{"compound": "amorphous In-Ga-Zn oxide (In:Ga:Zn = 4:1:1)", "system": "O atom (of a hydroxyl; neighbours In at 2.07 Å (which has 5 O), In at 2.16 Å (6 O); H at 0.999 Å; 1.0 Å from the defect) at interstitial H (charge +1; as a hydroxyl; nearest metals In at 2.7 Å, In at 2.8 Å, In at 2.9 Å, In at 3.0 Å and In at 3.1 Å), 1 eV broadening, energy scale calibrated to ZnO's measured peak", "method": "r²SCAN with half a core hole", "remark": "not checked against measurements; a learned potential made the glass; includes a lasting rearrangement of the glass", "peak cross-section of the O K-edge absorption (1st of 3 peaks) [Mb]": 0.80, "peak cross-section of the O K-edge absorption (2nd of 3 peaks) [Mb]": 0.81, "peak cross-section of the O K-edge absorption (3rd of 3 peaks) [Mb]": 1.22}
{"compound": "InGaZnO4 in the amorphous phase", "system": "O atom (neighbours Zn at 2.02 Å (which has 4 O), Zn at 2.04 Å (4 O), In at 2.06 Å (5 O), In at 2.16 Å (6 O)), defect-free quenched configuration #4, spectral broadening 1 eV, measured ZnO peak used as the energy calibration standard", "method": "r²SCAN with a full core hole", "remark": "not checked against measurements; a learned potential made the glass", "peak cross-section of the O K-edge absorption (1st of 3 peaks) [Mb]": 0.99, "peak cross-section of the O K-edge absorption (2nd of 3 peaks) [Mb]": 0.82, "peak cross-section of the O K-edge absorption (3rd of 3 peaks) [Mb]": 0.72}
{"compound": "amorphous In-Ga-Zn oxide (In:Ga:Zn = 1:3:2)", "system": "O atom (neighbours Ga at 1.92 Å (which has 4 O), In at 2.17 Å (5 O), In at 2.22 Å (6 O), In at 2.47 Å (6 O)), defect-free, quenched sample 1, 1 eV broadening, energy scale calibrated to ZnO's measured peak", "method": "LAK with a full core hole on r²SCAN geometries", "remark": "not checked against measurements; a learned potential made the glass", "peak cross-section of the O K-edge absorption (1st of 4 peaks) [Mb]": 1.21, "peak cross-section of the O K-edge absorption (2nd of 4 peaks) [Mb]": 0.67, "peak cross-section of the O K-edge absorption (3rd of 4 peaks) [Mb]": 0.61, "peak cross-section of the O K-edge absorption (4th of 4 peaks) [Mb]": 0.45}
{"compound": "In-Ga-Zn oxide (amorphous, 1:2:1 metal atomic ratio)", "system": "O atom (of a hydroxyl; neighbours Zn at 2.02 Å (which has 5 O), Zn at 2.19 Å (4 O), In at 2.21 Å (5 O); H at 0.978 Å; 0.98 Å from the defect) at interstitial H (charge +1; as a hydroxyl; nearest metals Zn at 2.3 Å, Ga at 2.5 Å, In at 2.7 Å, Zn at 2.8 Å and Ga at 3.0 Å), 1 eV broadening, energies calibrated against the measured ZnO peak", "method": "r²SCAN with half a core hole", "remark": "not checked against measurements; a learned potential made the glass; includes a lasting rearrangement of the glass", "peak cross-section of the O K-edge absorption (1st of 2 peaks) [Mb]": 1.29, "peak cross-section of the O K-edge absorption (2nd of 2 peaks) [Mb]": 0.56}
{"compound": "Ga2O3 in the amorphous phase", "system": "mean spectrum of 8 random O atoms, defect-free quenched configuration #1, spectral broadening 1 eV, measured ZnO peak used as the energy calibration standard", "method": "LAK with a full core hole on r²SCAN geometries", "remark": "not checked against measurements; a learned potential made the glass", "peak cross-section of the O K-edge absorption (the only peak) [Mb]": 0.99}
{"compound": "In-Ga-Zn oxide (amorphous, 1:1:4 metal atomic ratio)", "system": "mean spectrum of 8 random O atoms, defect-free quenched configuration #4, spectral broadening 1 eV, measured ZnO peak used as the energy calibration standard", "method": "r²SCAN with half a core hole", "remark": "not checked against measurements; a learned potential made the glass", "peak cross-section of the O K-edge absorption (the only peak) [Mb]": 1.11}
{"compound": "In-Ga-Zn oxide (amorphous, 5:1:3 metal atomic ratio)", "system": "O atom (neighbours Zn at 1.96 Å (which has 4 O), Zn at 2.02 Å (5 O), In at 2.13 Å (6 O), In at 2.16 Å (6 O)), defect-free quenched configuration #2, spectral broadening 1 eV, measured ZnO peak used as the energy calibration standard", "method": "r²SCAN with a full core hole", "remark": "not checked against measurements; a learned potential made the glass", "peak cross-section of the O K-edge absorption (1st of 2 peaks) [Mb]": 0.86, "peak cross-section of the O K-edge absorption (2nd of 2 peaks) [Mb]": 0.99}
{"compound": "In-Ga-Zn oxide (amorphous, 1:3:6 metal atomic ratio)", "system": "O atom (neighbours Ga at 1.86 Å (which has 4 O), Ga at 1.98 Å (4 O), Zn at 2.06 Å (4 O), Zn at 2.08 Å (4 O); 3.01 Å from the defect) at an O vacancy (charge 0; the missing O was bonded to 2 Ga and 1 Zn; nearest metals Ga at 1.3 Å, Ga at 1.7 Å, Zn at 2.3 Å, Ga at 3.1 Å and Zn at 3.1 Å), 1 eV broadening, energies calibrated against the measured ZnO peak", "method": "r²SCAN with half a core hole", "remark": "not checked against measurements; a learned potential made the glass", "peak cross-section of the O K-edge absorption (1st of 3 peaks) [Mb]": 1.17, "peak cross-section of the O K-edge absorption (2nd of 3 peaks) [Mb]": 1.22, "peak cross-section of the O K-edge absorption (3rd of 3 peaks) [Mb]": 1.32}
{"compound": "In-Ga-Zn oxide (amorphous, 2:1:2 metal atomic ratio)", "system": "O atom (neighbours Zn at 1.98 Å (which has 4 O), Zn at 2.03 Å (4 O), In at 2.18 Å (6 O), In at 2.23 Å (6 O)), defect-free quenched configuration #2, spectral broadening 1 eV, measured ZnO peak used as the energy calibration standard", "method": "LAK with a full core hole on r²SCAN geometries", "remark": "not checked against measurements; a learned potential made the glass", "peak cross-section of the O K-edge absorption (1st of 2 peaks) [Mb]": 0.99, "peak cross-section of the O K-edge absorption (2nd of 2 peaks) [Mb]": 0.92}
{"compound": "In-Ga-Zn oxide (amorphous, 2:1:1 metal atomic ratio)", "system": "O atom (neighbours In at 2.15 Å (which has 6 O), In at 2.19 Å (6 O), In at 2.25 Å (6 O), In at 2.27 Å (6 O)), defect-free quenched configuration #3, spectral broadening 1 eV, measured ZnO peak used as the energy calibration standard", "method": "r²SCAN with a full core hole", "remark": "not checked against measurements; a learned potential made the glass", "peak cross-section of the O K-edge absorption (1st of 3 peaks) [Mb]": 1.16, "peak cross-section of the O K-edge absorption (2nd of 3 peaks) [Mb]": 0.79, "peak cross-section of the O K-edge absorption (3rd of 3 peaks) [Mb]": 0.36}
{"compound": "In-Ga-Zn oxide (amorphous, 2:2:1 metal atomic ratio)", "system": "O atom (of a hydroxyl; neighbours Zn at 2.00 Å (which has 4 O), In at 2.18 Å (6 O); H at 0.976 Å; 0.98 Å from the defect) at interstitial H (charge +1; as a hydroxyl; nearest metals Zn at 2.4 Å, Zn at 2.4 Å, In at 2.7 Å, In at 3.4 Å and Ga at 3.5 Å), 1 eV broadening, energies calibrated against the measured ZnO peak", "method": "LAK with a full core hole on r²SCAN geometries", "remark": "not checked against measurements; a learned potential made the glass", "peak cross-section of the O K-edge absorption (1st of 3 peaks) [Mb]": 1.25, "peak cross-section of the O K-edge absorption (2nd of 3 peaks) [Mb]": 1.18, "peak cross-section of the O K-edge absorption (3rd of 3 peaks) [Mb]": 0.42}
{"compound": "amorphous In-Ga-Zn oxide (In:Ga:Zn = 1:1:2)", "system": "O atom (neighbours Ga at 1.84 Å (which has 4 O), Ga at 1.89 Å (5 O), Zn at 1.92 Å (5 O)), defect-free, quenched sample 2, 1 eV broadening, energy scale calibrated to ZnO's measured peak", "method": "LAK with a full core hole on r²SCAN geometries", "remark": "not checked against measurements; a learned potential made the glass", "peak cross-section of the O K-edge absorption (1st of 3 peaks) [Mb]": 1.00, "peak cross-section of the O K-edge absorption (2nd of 3 peaks) [Mb]": 1.18, "peak cross-section of the O K-edge absorption (3rd of 3 peaks) [Mb]": 0.37}
{"compound": "In2O3 in the amorphous phase", "system": "O atom (of a hydroxyl; neighbours In at 2.27 Å (which has 6 O), In at 2.33 Å (6 O); H at 0.978 Å; 0.98 Å from the defect) at interstitial H (charge +1; as a hydroxyl; nearest metals In at 2.6 Å, In at 2.8 Å, In at 2.9 Å, In at 3.2 Å and In at 3.3 Å), 1 eV broadening, energies calibrated against the measured ZnO peak", "method": "LAK with a full core hole on r²SCAN geometries", "remark": "not checked against measurements; a learned potential made the glass", "peak cross-section of the O K-edge absorption (1st of 2 peaks) [Mb]": 1.57, "peak cross-section of the O K-edge absorption (2nd of 2 peaks) [Mb]": 0.89}
{"compound": "In-Ga-Zn oxide (amorphous, 3:1:1 metal atomic ratio)", "system": "O atom (of a hydroxyl; neighbours Zn at 1.99 Å (which has 4 O), In at 2.13 Å (5 O), Zn at 2.41 Å (5 O); H at 1.000 Å; 1.0 Å from the defect) at interstitial H (charge +1; as a hydroxyl; nearest metals Zn at 2.4 Å, Zn at 2.4 Å, In at 2.6 Å, Zn at 2.8 Å and Zn at 2.9 Å), 1 eV broadening, energies calibrated against the measured ZnO peak", "method": "r²SCAN with half a core hole", "remark": "not checked against measurements; a learned potential made the glass", "peak cross-section of the O K-edge absorption (1st of 4 peaks) [Mb]": 0.64, "peak cross-section of the O K-edge absorption (2nd of 4 peaks) [Mb]": 1.16, "peak cross-section of the O K-edge absorption (3rd of 4 peaks) [Mb]": 1.25, "peak cross-section of the O K-edge absorption (4th of 4 peaks) [Mb]": 0.51}
{"compound": "In-Ga-Zn oxide (amorphous, 4:2:3 metal atomic ratio)", "system": "O atom (of a hydroxyl; neighbours Zn at 1.97 Å (which has 4 O), In at 2.15 Å (5 O), Zn at 2.24 Å (4 O); H at 1.005 Å; 1.0 Å from the defect) at interstitial H (charge +1; as a hydroxyl; nearest metals Zn at 2.4 Å, In at 2.5 Å, Zn at 2.6 Å, In at 2.7 Å and Ga at 3.0 Å), 1 eV broadening, energies calibrated against the measured ZnO peak", "method": "r²SCAN with a full core hole", "remark": "not checked against measurements; a learned potential made the glass", "peak cross-section of the O K-edge absorption (1st of 2 peaks) [Mb]": 1.13, "peak cross-section of the O K-edge absorption (2nd of 2 peaks) [Mb]": 1.06}
{"compound": "amorphous In-Zn oxide (In:Zn = 1:3)", "system": "O atom (neighbours Zn at 1.96 Å (which has 4 O), Zn at 1.98 Å (4 O), In at 2.06 Å (5 O), Zn at 2.34 Å (5 O)), defect-free, quenched sample 4, 1 eV broadening, energy scale calibrated to ZnO's measured peak", "method": "r²SCAN with a full core hole", "remark": "not checked against measurements; a learned potential made the glass", "peak cross-section of the O K-edge absorption (1st of 3 peaks) [Mb]": 1.26, "peak cross-section of the O K-edge absorption (2nd of 3 peaks) [Mb]": 0.53, "peak cross-section of the O K-edge absorption (3rd of 3 peaks) [Mb]": 0.44}